With r²SCAN + harmonic transition-state theory, we obtain for a Si dangling bond (backed by three Si) near the interface of SiO2 on Si0.75Ge0.25(001) strained to Si (0.8 Å into the Si0.75Ge0.25 from interface 2, total charge 0, reaction: Si• + HF → Si-F + H) (remark: one path at one site in one model; the released atom ends up bonded, not free; the products have a lower arrangement; only H's modes are counted; no tunnelling; not checked against measurements) a factor by which the reverse reaction is faster with hydrogen than with deuterium at 125 °C of 2.0 and a factor by which the reverse reaction is faster with hydrogen than with deuterium at 400 °C of 1.6.

With rev-vdW-DF2//r²SCAN+rVV10, we obtain for MoOF4 adsorbed on a full inhibitor layer of butanethiol (bound by BuSH → C4H9S* + ½ H2; 5.9 per nm²) on bare Mo(110) surface (simulation cell cross-section 1.54 nm²) (remark: not checked against measurements; it binds more strongly between the inhibitors; the adsorbed precursor is ionized, so this holds only at about one per cell) an adsorption energy for molecular (undissociated) adsorption, negative if favorable of -1.04 eV.

Calculations on the gas-phase dissociation SeH(SMe)⁻ → SeH⁻ + SMe with ωB97M-V//ωB97X-D3(BJ) (remark: not checked against measurements) yield a reaction energy for dissociation at 0 K of 0.85 eV.

With r²SCAN+rVV10//rev-vdW-DF2, we obtain for Mo(CO)* on Si-terminated t-MoSi₂(112) (remark: the same calculation in rev-vdW-DF2 missed its lab check) an energy of formation from Mo(s), CH₄(g), H₂O(g) and H₂(g) of 1.63 eV.

Calculations on an O atom (neighbours Ga at 1.86 Å (which has 4 O), Ga at 1.94 Å (4 O), In at 2.06 Å (5 O); 2.79 Å from the defect) at interstitial H (charge -1; as H on metal; nearest metals Ga at 1.6 Å, Zn at 1.7 Å, Ga at 3.1 Å, Ga at 3.1 Å and Ga at 3.1 Å) in amorphous InGaZnO4 of low density (5.53 g/cm³) with LAK on r²SCAN geometries (remark: such values missed their lab check; a learned potential made the glass; usually not the lowest form at this charge) yield a ¹⁷O C_Q of 3.67 MHz and a η_Q of 0.22.

Calculations on one Ne atom in amorphous HfO2 (at one cell's bottleneck, in a ring of 4 Hf and 4 O atoms, centred 1.37 Å from the nearest atom of the undisturbed glass, closest contact Ne to O 2.12 Å, at the transition state) with r²SCAN+rVV10 (remark: a learned potential made the glass; bonds of the glass change) yield a highest harmonic vibrational wavenumber of the guest in the rigid glass of 490 cm^-1 and a 2nd highest harmonic normal-mode frequency of the gas species with the glass network fixed of 370 cm^-1.

Calculations on the gas-phase reaction InCl3(NMe3) → InCl3 + NMe3 with r²SCAN-D4//PBE0-D3(BJ) (remark: this method missed its lab check) yield a bond-breaking enthalpy at 298 K of 147.2 kJ mol⁻¹.

With HSE06 on r²SCAN+rVV10 geometries, we obtain for the 180° polarization domain wall on the (100) plane of orthorhombic ZrO₂ (space group No. 29, Pca2_1) (tetragonal pattern unchanged across the wall, polar layers staggered by half a cell, nonpolar axes a and b strained by +1.5% and 0%, respectively) (remark: not checked against measurements) a theoretical E_g (of a single domain, on the supercell's k-mesh) of 5.49 eV, a theoretical E_g (with the walls, on the supercell's k-mesh) of 5.55 eV, a ΔE_VBM relative to a single domain of -0.01 eV and a CBM relative to the single-domain CBM of 0.05 eV.